ZrTiO₄ (zirconium titanate) (P2/c), (001)-oriented surface, t_film = 10.3 Å by vdW-DF-C09 (remark: doubtful: it includes the strain energy of another functional's geometry) → E_surf 1.36 J m⁻²
Al₂Cu (P-3m1), (10-10)-oriented surface, t_film = 12.5 Å by PET-OMat-S (machine-learned potential) → E_surf 1.03 J m⁻²
CdZnO₂ (P3m1), (11-20)-oriented surface, t_film = 10.1 Å by rev-vdW-DF2 (remark: doubtful: it includes the strain energy of another functional's geometry) → E_surf 0.82 J m⁻²
rock-salt TiN (Fm-3m), (001) surface, 14.9 Å film by DFT (PBE) → E_surf 1.24 J m⁻²
Sr₂CuO₃ (distrontium cuprate) (Immm), (001)-oriented surface, t_film = 12.7 Å by PET-MAD-S 1.6 (machine-learned potential) → E_surf 0.65 J m⁻²
CoCu₂ (I4/mmm), (100)-oriented surface, t_film = 6.1 Å by DFT (PBEsol) → E_surf 2.15 J m⁻²
ScInN₂ (P4/mmm), (110)-oriented surface, t_film = 4.6 Å by DFT (PBEsol) → E_surf 1.03 J m⁻²
Mg₃ZnO₄ (P4/mmm), (110)-oriented surface, t_film = 8.5 Å by DFT (PBE) (remark: doubtful: it includes the strain energy of another functional's geometry) → E_surf 0.90 J m⁻²